Al₇O₂F₁₇ (Cc, No. 9) | r2SCAN meta-GGA | ΔH_f: -3.76 eV atom⁻¹